First-principles data

crystal	symmetry	method	result
VS₄At	P1̄, No. 2	r2SCAN+rVV10	main component Vzz of the EFG tensor at V -0.95 ×10²¹ V/m²; V quadrupolar asymmetry parameter ηQ 0.49; magnitude of CQ(V) 1.20 MHz; V NQR frequency ν_NQR (highest line) 0.251 MHz; main component Vzz of the EFG tensor at At 201 ×10²¹ V/m²; At quadrupolar asymmetry parameter ηQ 0.14
Li5Zr3S8	R-3m	r2SCAN meta-GGA	mean Bader charge on lithium atoms 0.90 e; mean Bader charge on zirconium atoms 2.13 e; mean Bader charge on sulfur atoms -1.36 e
Ra₃SrSn₂O₆	P3̄m1, No. 164	r2SCAN meta-GGA	5s-projected electron count per Sn site in the occupied bands 1.3; tin 5s band centre (filled states only, valence band top at zero) -4.73 eV; 5p-projected electron count per Sn site in the occupied bands 1.6; tin 5p band centre (filled states only, valence band top at zero) -2.46 eV; 2p-projected electron count per O site in the occupied bands 5.2; oxygen 2p band centre (filled states only, valence band top at zero) -2.20 eV
Li14Cu2S9	P-3	HSE06 hybrid DFT	calculated band gap Eg 0.8 eV
Sr₂PdCu	R3m, No. 160	r2SCAN+rVV10	elastic shear modulus 11.3 GPa; E 29.7 GPa; Poisson coefficient 0.32; ρ_calc 4.53 g/cm³; incompressibility K 25.2 GPa; elastic anisotropy index Aᵁ 2.2
ScFeGe	Pnma, No. 62	r2SCAN meta-GGA	main component Vzz of the EFG tensor at Ge 2.07 ×10²¹ V/m²; Ge quadrupolar asymmetry parameter ηQ 0.74; magnitude of CQ(Ge) 9.79 MHz; Ge NQR frequency ν_NQR (highest line) 1.56 MHz
Yb₂ScNbO₆	Fm3̄m, No. 225	r2SCAN meta-GGA	mean atoms-in-molecules (AIM) basin volume for Yb 15.8 Å³; mean atoms-in-molecules (AIM) basin volume for Sc 7.6 Å³; mean atoms-in-molecules (AIM) basin volume for Nb 8.5 Å³; mean atoms-in-molecules (AIM) basin volume for O 13.4 Å³
PdPtSe4	P2/m	r2SCAN+rVV10	4d-projected electron count per Pd site in the occupied bands 8.8; DOS-weighted average of E − EF over occupied Pd 4d states -4.10 eV; 5d-projected electron count per Pt site in the occupied bands 8.4; DOS-weighted average of E − EF over occupied Pt 5d states -4.39 eV; 4p-projected electron count per Se site in the occupied bands 4.3; DOS-weighted average of E − EF over occupied Se 4p states -3.81 eV
SrLa₃Ni	Pm3̄m, No. 221	r2SCAN meta-GGA	E_f 0.0 eV/atom
LaRh2GaAs	P4/nmm	r2SCAN meta-GGA	B0 138 GPa
Ba₂CuZnO₄	P4/mmm, No. 123	HSE06 hybrid DFT	calculated band gap Eg 2.2 eV
Ag₅Al₃	Fmm2, No. 42	r2SCAN meta-GGA	ρλ along the worst axis 11.7 ×10⁻¹⁶ Ω m²
Ba₃Rh₇Si₂	R3̄m, No. 166	r2SCAN meta-GGA	ε″ (interband, 3 eV) 12; ε″ (interband, 5 eV) 6.5
Mn₂FeCr₃O₈	R3̄m, No. 166	r2SCAN+U	ΔE to next VB (same spin) 0.01 eV
Li₃Al(BO₃)₂	P1̄, No. 2	r2SCAN meta-GGA	pressure coefficient of the band gap dE_g/dP 87.8 meV/GPa; calculated derivative of the band gap with respect to ln V -5.14 eV; calculated change in the smallest direct energy gap per unit volumetric strain -5.39 eV; incompressibility K 58.5 GPa
Sr₃Ir₂Sn₄	C2/m, No. 12	r2SCAN meta-GGA	C44 26.6 GPa; C55 20.5 GPa; C66 31.6 GPa; C15 3.4 GPa; C25 5.3 GPa; C35 -10.9 GPa